Calculated properties

Q: What does LAK on r2SCAN geometries give for an In atom (neighbours O at 2.09, 2.10, 2.14, 2.18 and 2.24 Å; nearest metal In at 3.17 Å; 2.1 Å from the defect) at an O vacancy (charge +2; the missing O was bonded to 4 In; nearest metals In at 2.1 Å, In at 2.4 Å, In at 2.6 Å, In at 3.1 Å and In at 3.1 Å) in non-crystalline In-Zn oxide of metal composition In:Zn = 5:1 (remark: such values missed their lab check, which had only other elements; a learned potential made the glass)?
A: The C_Q (e²qQ/h) of ¹¹⁵In is 161 MHz and the asymmetry ηQ of the quadrupole coupling tensor is 0.51.

Task: estimate the HSE06 on r2SCAN geometries result for an In atom (bonded to 6 O; 3.63 Å from the defect) at an O vacancy (charge 0; the missing O was bonded to 2 In and 2 Ga; nearest metals Ga at 1.5 Å, Ga at 1.7 Å, In at 2.5 Å, In at 2.7 Å and In at 3.6 Å) in non-crystalline In-Ga oxide of metal composition In:Ga = 3:1 (remark: such values missed their lab check, which had only other elements; a learned potential made the glass; the sign means little, as η is near 1).
Answer: C_Q (e²qQ/h) of ¹¹⁵In 130 MHz

Task: estimate the r2SCAN result for an In atom (with a share of the trapped electrons; neighbours O at 2.18, 2.24 and 2.31 Å; nearest metal Ga at 3.09 Å; 2.82 Å from the defect) at interstitial H (charge -1; as a hydroxyl; nearest metals Ga at 2.3 Å, In at 2.4 Å, In at 2.5 Å, In at 2.7 Å and In at 2.8 Å) in non-crystalline In-Ga oxide of metal composition In:Ga = 2:1 (remark: such values missed their lab check, which had only other elements; a learned potential made the glass; it may ionize in a larger cell; metals trap two of the electrons, and in HSE06 such forms are almost never as stable as charge +1).
Answer: C_Q (e²qQ/h) of ¹¹⁵In -312 MHz and asymmetry ηQ of the quadrupole coupling tensor 0.36

Q: What does r2SCAN with semicore states give for an In atom (bonded to 5 O at 2.05 to 2.27 Å) in non-crystalline In-Zn oxide of metal composition In:Zn = 2:1 (quenched structure 3, no defects) (remark: such values missed their lab check, which had only other elements; a learned potential made the glass)?
A: The C_Q (e²qQ/h) of ¹¹⁵In is -228 MHz.

Q: What does LAK on r2SCAN geometries give for an In atom (with a share of the trapped electrons; neighbours O at 2.22, 2.24, 2.25 and 2.31 Å; nearest metal Ga at 2.75 Å; 1.69 Å from the defect) at an O vacancy holding one H (charge -1; as H on metal; the missing O was bonded to 1 In and 2 Ga; nearest metals Ga at 1.6 Å, In at 1.7 Å, Ga at 2.1 Å, Ga at 3.2 Å and Ga at 3.8 Å) in non-crystalline In-Ga oxide of metal composition In:Ga = 1:2 (remark: such values missed their lab check, which had only other elements; a learned potential made the glass; metals trap two of the electrons, and in HSE06 such forms are almost never as stable as charge +1)?
A: The C_Q (e²qQ/h) of ¹¹⁵In is -210 MHz and the asymmetry ηQ of the quadrupole coupling tensor is 0.81.

Q: What does r2SCAN with semicore states give for an In atom (bonded to 6 O at 2.09 to 2.28 Å) in In-Ga-Zn oxide (amorphous, 3:2:1 metal atomic ratio) (quenched structure 8, no defects) (remark: such values missed their lab check, which had only other elements; a learned potential made the glass)?
A: The C_Q (e²qQ/h) of ¹¹⁵In is -203 MHz.

Q: What does LAK on r2SCAN geometries give for an In atom (bonded to 6 O; 3.94 Å from the defect) at an O vacancy holding one H (charge -1; as H on metal; the missing O was bonded to 3 In and 1 Zn; nearest metals In at 2.0 Å, Zn at 2.2 Å, In at 2.3 Å, In at 2.3 Å and Ga at 3.0 Å) in In-Ga-Zn oxide (amorphous, 3:1:1 metal atomic ratio) (remark: such values missed their lab check, which had only other elements; a learned potential made the glass; it may ionize in a larger cell; metals trap two of the electrons, and in HSE06 such forms are almost never as stable as charge +1; includes a lasting rearrangement of the glass)?
A: The C_Q (e²qQ/h) of ¹¹⁵In is -156 MHz.

Q: What does LAK on r2SCAN geometries give for an In atom (bonded to 6 O; 2.64 Å from the defect) at interstitial H (charge -1; as a hydroxyl; nearest metals In at 2.5 Å, In at 2.6 Å, In at 2.6 Å, In at 2.7 Å and In at 3.0 Å) in amorphous form of In2O3 (remark: such values missed their lab check, which had only other elements; a learned potential made the glass; it may ionize in a larger cell; metals trap two of the electrons, and in HSE06 such forms are almost never as stable as charge +1; includes a lasting rearrangement of the glass)?
A: The C_Q (e²qQ/h) of ¹¹⁵In is 204 MHz.